First-principles data

monoclinic Cu3SnP7 in P21/m / r²SCAN / electron effective mass: 0.32 m_0